Calculated properties

r²SCAN predicts that Cu substituting for Zn (site 2 of 3) in Ca2Pt3PdZn4 (space group C222) (1 in 12) has a lattice constant a of 5.857 Å, a lattice constant b of 5.858 Å, a lattice constant c of 10.67 Å, a mean distance from the doped site to its 4 nearest neighbours of 2.538 Å and a change in volume per atom of -0.546 %. HSE06 gives a Cd2Zn2S3Se(11-20) slab (space group R3m) (film thickness 4.0 Å) a surface energy of 0.30 J/m2. r²SCAN+SOC gives a Rh4PtGa5(1 0 1) slab (space group P4/mmm) (film thickness 8.6 Å) a work function of 4.07 eV. GGA-PBEsol gives a (010) surface slab of Ca6Pt5Ag (t_film ≈ 7 Å, surface ∥ parent {110}_cubic, outermost Ca → Sr) a mean distance to the nearest neighbour of 2.930 Å, a height between the outermost atoms of 5.472 Å and a distance from a replaced site to the nearest atom of the rest of the film of 3.012 Å. r²SCAN gives a Mo4AlS8(0 0 1) slab (space group I-4m2) (film thickness 4.8 Å) a mean distance to the nearest neighbour of 2.303 Å, a distance between the film's outermost nuclei of 2.873 Å and a shortest distance between two atoms of 2.290 Å. PBEsol+DMFT predicts that the (001) surface of Ni2Cu (space group C2/c) (4.0 Å film) has a largest lasting moment of a d shell in the paramagnet of 0.476 μB, a largest instantaneous moment of a d shell of 1.022 μB and a mass enhancement of the quasiparticles of 3.269. vdW-DF-C09 gives Y on the Ca site in CaTi2O4 (space group Cmcm) (substitution level 1/6) (remark: doubtful: it includes the strain energy of another functional's geometry) a substitution energy of 0.14 eV. HSE06 gives a Hf3TiIn(0 0 1) slab (space group Cmcm) (film thickness 6.5 Å) a density of states within about 0.2 eV of the Fermi level of 0.797 states/eV per atom. GAM gives Li on the Si site (site 1 of 2) in silicon(IV) oxide (space group P212121) (substitution level 1/8) a net spin moment of the cell of 3 μB and a largest spin moment on one atom of 0.619 μB. EAM (force field) predicts that NiCu3Al6 (space group P3m1) has a shear modulus (Hill average) of 8.47 GPa, a Young's modulus (Hill average) of 24.62 GPa, an elastic constant C11 of 103.9 GPa, an elastic constant C12 of 101.1 GPa, an elastic constant C13 of 65.72 GPa and an elastic constant C33 of 124.6 GPa. HSE06 gives Ga substituting for Au in TiAu4 (space group C2/m) (1 in 24) a substitution energy of 0.66 eV. r²SCAN gives a neutral Au-on-Zn antisite defect (site 2 of 3) in Ni4AuZn3 (space group Pmma) (supercell size: 32 atoms, reference: pure elements) a formation energy of 0.71 eV. r²SCAN predicts that Al3Sc6In2GaN12 (space group P-1) has a density of 5.270 g/cm³, a mean distance to the nearest neighbour of 2.159 Å, a lattice constant a of 6.199 Å, a lattice constant b of 6.284 Å, a lattice constant c of 6.954 Å and a mean distance from In to its 6 nearest neighbours of 2.246 Å. HSE06 gives the (11-20) surface of TaW2MoN4 (space group P-6m2) (4.3 Å film) a density of states within about 0.2 eV of the Fermi level of 0.292 states/eV per atom. HSE06 gives Ru4FeIr4 (space group I4/mmm) a theoretical band gap of 0.00 eV. r²SCAN predicts that Cu on the Fe site in FeB2O4 (space group C2/c) (substitution level 1/4) (remark: not the ground state) has a lattice constant a of 9.497 Å, a lattice constant b of 5.578 Å, a lattice constant c of 4.412 Å, a mean distance from the doped site to its 6 nearest neighbours of 2.163 Å and a change in volume per atom of 0.139 %. vdW-DF3-opt2 predicts that Cr3Si-type V3Ni has a density of states within about 0.4 eV of the Fermi level of 1.353 states/eV per atom. GGA-PBEsol gives the (101) surface of Sc3Co2Zn (space group P4/mmm) (11.8 Å film) a mean distance to the nearest neighbour of 2.599 Å, a distance between the film's outermost nuclei of 10.48 Å and a shortest distance between two atoms of 2.402 Å. HSE06 predicts that LaYGa2O6 (space group R32) has a density of 6.770 g/cm³, a mean distance to the nearest neighbour of 2.035 Å, a lattice constant a of 5.473 Å, a lattice constant c of 13.14 Å, a mean distance from La to its 3 nearest neighbours of 2.360 Å and a mean distance from Y to its 3 nearest neighbours of 2.238 Å. GGA-PBEsol predicts that a (101) surface slab of PtTe (t ≈ 14 Å, outermost Te atoms replaced with O) has a mean distance to the nearest neighbour of 2.386 Å, a height between the outermost atoms of 9.819 Å and a distance from a replaced site to the nearest atom of the rest of the film of 1.979 Å. vdW-DF3-opt1 predicts that a neutral Mg vacancy (site 1 of 3) in CaMg5P4 (space group P-3m1) (40-atom cell, from the pure elements) has a formation energy of 3.40 eV. r²SCAN gives Bi on the Ti site in orthorhombic calcium titanium trioxide (space group Pnma) (substitution level 1/8) (remark: doubtful: the moment doesn't fit the electron count, so bands are partly filled on this k-mesh) a net spin moment of the cell of 0.778 μB and a largest spin moment on one atom of 0.127 μB. HISS gives a V4W3Cr(1 1 0) slab (space group P4/mmm) (film thickness 4.3 Å) a density of states within about 0.2 eV of the Fermi level of 1.056 states/eV per atom. DSH gives Au on the In site (site 2 of 2) in epsilon-indium(II) selenide (space group P-6m2) (substitution level 1/16) a theoretical gap between filled and empty levels of 0.637 eV.